Simulation summary

PBEsol predicts that Sc₂AlP₃ (space group P6̄m2, #187) (at a pressure of 10 GPa) has an electronic DOS in a window of about ±0.2 eV centered on the Fermi energy of 0.199 states/eV per atom.

LDA gives LiTiO₂ (space group R3̄m, #166) (with the lattice vectors of LiAlO₂) an electronic DOS in a window of about ±0.2 eV centered on the Fermi energy of 0.339 states/eV per atom and a ⟨vF⟩ of 4.446 10⁵ m/s.

r²SCAN predicts that La6AlSn (space group P4/mmm) has an electronic DOS in a window of about ±0.2 eV centered on the Fermi energy of 1.291 states/eV per atom.

PBE gives Ta₂Nb₂WC₅ (space group R3̄m, #166) (+2% equibiaxial strain in (0001), other strain components zero) (remark: doubtful: the k-mesh, or the interpolation on it, may be too coarse) an electronic DOS in a window of about ±0.2 eV centered on the Fermi energy of 0.387 states/eV per atom.

WC predicts that a sheet of MoPtS4 has an electronic DOS in a window of about ±0.2 eV centered on the Fermi energy of 0.506 states/eV per atom.

r2SCAN+rVV10 predicts that α-WB (biaxial ε∥ = -3%, (001) plane) has an electronic DOS in a window of about ±0.2 eV centered on the Fermi energy of 0.273 states/eV per atom.

PBE predicts that Li₄CoAuIn₂ (space group R3m, #160) (with the lattice vectors of Li₄CoCuIn₂) has an electronic DOS in a window of about ±0.2 eV centered on the Fermi energy of 0.483 states/eV per atom.

PBE gives ScMo₂Cr (space group P2/m, #10) (biaxial ε∥ = +2%, (100) plane) an electronic DOS in a window of about ±0.2 eV centered on the Fermi energy of 1.070 states/eV per atom, a ⟨vF⟩ of 3.479 10⁵ m/s, an energy relative to the unstrained structure of 9.111 meV per atom and a direction-averaged in-plane stress σip (positive for tension) of 4.537 GPa.

WC predicts that austenitic Ni₂MnGa has an electronic DOS in a window of about ±0.2 eV centered on the Fermi energy of 0.696 states/eV per atom, a ⟨vF⟩ of 4.161 10⁵ m/s, a DOS spin polarization near EF of -32.52 % and a maximum atom-resolved spin moment of 3.334 μB. Experiment gives it an ordered moment of 3.84 μB (L2_1 austenite, for Mn, neutron diffraction).

SCAN gives HfSn (space group Pnma, #62) (remark: doubtful) an electronic DOS in a window of about ±0.2 eV centered on the Fermi energy of 0.223 states/eV per atom.

PBEsol predicts that alpha-Zr has an electronic DOS in a window of about ±0.2 eV centered on the Fermi energy of 1.015 states/eV per atom.

PBE predicts that W₃RuCN₃ (space group P3m1, #156) has an electronic DOS in a window of about ±0.2 eV centered on the Fermi energy of 0.611 states/eV per atom.

PBE gives TaNbCN (space group P3m1) (-2.4% biaxial strain in the (0001) plane) an electronic DOS in a window of about ±0.2 eV centered on the Fermi energy of 0.554 states/eV per atom, an energy relative to the unstrained structure of 11.79 meV per atom and a direction-averaged in-plane stress σip (positive for tension) of -6.372 GPa.

PBEsol gives VPtSi (space group F4̄3m, #216) (with the lattice vectors of VRuSi) an electronic DOS in a window of about ±0.2 eV centered on the Fermi energy of 0.755 states/eV per atom, a ⟨vF⟩ of 1.940 10⁵ m/s, a DOS spin polarization near EF of 86.36 %, a Voigt–Reuss–Hill shear modulus of 52.58 GPa, a Young's modulus (Voigt–Reuss–Hill average) of 146.8 GPa and an elastic stiffness constant C11 of 277.2 GPa.

PBE gives GeSi₃C₄ (space group Cm, #8) (biaxial ε∥ = -1%, (001) plane) an electronic DOS in a window of about ±0.2 eV centered on the Fermi energy of 0.166 states/eV per atom, an energy relative to the unstrained structure of 2.481 meV per atom and a direction-averaged in-plane stress σip (positive for tension) of -3.517 GPa.

r²SCAN gives B2 CoFe (at a pressure of 15 GPa) an electronic DOS in a window of about ±0.2 eV centered on the Fermi energy of 0.399 states/eV per atom, a ⟨vF⟩ of 6.049 10⁵ m/s and a maximum atom-resolved spin moment of 2.951 μB. In the lab, CoFe (CuZn type, Pm-3m) at ambient pressure shows an ordered moment of 3 μB (for Fe, ordered state).

PBE gives SnSi2CGe2 (space group Cm) an electronic DOS in a window of about ±0.2 eV centered on the Fermi energy of 0.171 states/eV per atom.

rev-vdW-DF2 predicts that 1T-MoS₂ (space group P3̄m1, #164) has an electronic DOS in a window of about ±0.2 eV centered on the Fermi energy of 0.420 states/eV per atom.

PBE gives Ge₃C (space group P2/m, #10) an electronic DOS in a window of about ±0.2 eV centered on the Fermi energy of 0.167 states/eV per atom.

TPSS gives BaBC₇ (space group Amm2, #38) an electronic DOS in a window of about ±0.2 eV centered on the Fermi energy of 0.214 states/eV per atom.

PBEsol predicts that Ga₂NAs (space group Pmn2₁, #31) has an electronic DOS in a window of about ±0.2 eV centered on the Fermi energy of 0.049 states/eV per atom.

PBEsol gives MoReS₄ (space group P6̄m2, #187) (remark: doubtful: the average over energy may be far from the value at the Fermi level itself, and can even change the other way) an electronic DOS in a window of about ±0.2 eV centered on the Fermi energy of 0.601 states/eV per atom.

LDA gives ZrNb₂N₃ (space group Immm, #71) (biaxial ε∥ = -2%, (001) plane) an electronic DOS in a window of about ±0.2 eV centered on the Fermi energy of 0.319 states/eV per atom.

PBEsol predicts that V₃Sn (space group P6₃/mmc, #194) (with the lattice vectors of Ti₃Sn) has an electronic DOS in a window of about ±0.2 eV centered on the Fermi energy of 1.439 states/eV per atom.